{"formula": "FeSn₂TaO₈", "sg": "No. 71", "xc": "r2SCAN+rVV10", "remark": "not the ground state", "total magnetic moment per atom [μB/atom]": 0.42}
{"formula": "NbRuCoAl₉", "sg": "No. 146", "xc": "DFT (r2SCAN)", "remark": "doubtful: it includes the strain energy of another functional's geometry", "formation energy from the elements [eV per atom]": -0.29}
{"formula": "Pb3Sn2O7", "sg": "R-3c", "xc": "DFT (PBEsol)", "formation energy from the elements [eV per atom]": -1.26}
{"formula": "MgCu2F8", "sg": "I422", "xc": "DFT (PBEsol)", "formation energy from the elements [eV per atom]": -1.86}